DFT results

Nb10Sn7 (P-31m, trigonal), recoil-free γ-ray resonance absorption by tin-119 by r2SCAN meta-GGA -> mean isomer shift against CaSnO3 or SnO2 1.61 mm/s
LaMgZnIn2 (I-4m2, tetragonal) by r2SCAN meta-GGA -> unscreened plasma energy of free electrons 3.70 eV, least unscreened plasma energy over polarisations 2.85 eV, lowest plasmon 11.74 eV, sunlight absorbed by an opaque piece 42 %, daylight through a 10 nm film 21 %, width of hyperbolic range 0.00 eV
Ba3Bi2RuO9 (P-1, triclinic) by r²SCAN shifted to the HSE06 gap -> calculated onset above band gap 0.14 eV, onset of direct absorption at 10 per μm 2.00 eV, direct absorption at 589 nm 11 per μm, efficiency of an ideal solar cell 0.5 μm thick by direct absorption 28.6 %
MnSn(PO4)2 (P2_1/m, monoclinic) by HSE06 hybrid DFT -> calculated band gap 3.03 eV
Sr4(CN2)N2 (Pnma) by r2SCAN meta-GGA -> bulk over shear modulus 2.45, longitudinal sound speed 4.37 km/s, transverse sound speed 2.25 km/s, mean sound speed 2.52 km/s, Debye temperature 282 K, minimum lattice thermal conductivity 0.70 W/(m K)
CaAg2NiF6 (Pmmn, orthorhombic) by r²SCAN+U -> mean Bader basin volume (Ag) 21.0 Å³, mean Bader basin volume (Ca) 11.6 Å³, mean Bader basin volume (Ni) 8.4 Å³, mean Bader basin volume (F) 14.0 Å³
Y2HgO4 (C2/m, monoclinic) by r2SCAN meta-GGA -> nearest neighbours (Hg–O) 1.99 Å, nearest neighbours (Y–O) 2.21 Å
MgS (R3m, rhombohedral) by r2SCAN meta-GGA -> energy of formation -1.65 eV/atom; vs experiment: MgS (Fm-3m): formation enthalpy = -346 kJ/mol, or -1.793 eV/atom (298.15 K)
NiRuIr2 (P4/mmm, tetragonal) by r2SCAN meta-GGA -> plasma frequency 7.32 eV, rms Fermi velocity 4.72 ×10⁵ m/s, resistivity times mean free path 4.95 ×10⁻¹⁶ Ω m², lowest plasma frequency 6.51 eV, highest plasma frequency 7.70 eV, resistivity times mean free path along best axis 4.45 ×10⁻¹⁶ Ω m²
K4V2O5Se2 (C2/m, monoclinic) by r2SCAN meta-GGA -> field gradient Vzz (V) -4.02 ×10²¹ V/m², field gradient's asymmetry (V) 0.89, quadrupole coupling size (V) 5.06 MHz, highest NQR line (V) 0.991 MHz, field gradient Vzz (Se) -11.6 ×10²¹ V/m², field gradient's asymmetry (Se) 0.90
Sr3Sb2O (Cmcm, orthorhombic) by r²SCAN+rVV10 -> wavelength (dip in reflectance) 460 nm, reflectance (dip in reflectance) 18 %
CsAuF6 (R-3, rhombohedral) by HSE06 hybrid DFT -> calculated band gap 4.59 eV
BaCuPS4 (I-4, tetragonal) by r²SCAN+rVV10 -> gap slope with pressure -64.5 meV/GPa, calculated gap slope with log volume 2.21 eV, calculated least direct gap slope with log volume 1.60 eV, hydrostatic bulk modulus 34.3 GPa
Mn3PdS6 (R-3, rhombohedral) by r2SCAN meta-GGA -> volume 18.0 Å³/atom
NaCuSnS3 (P2_1/m, monoclinic) by r2SCAN meta-GGA -> band centre from the valence band top (filled shells, S 3p) -3.57 eV
La3Cu2AmO8 (P4mm) by r2SCAN meta-GGA -> magnetisation 0.32 T, spin polarisation at Fermi level 72 %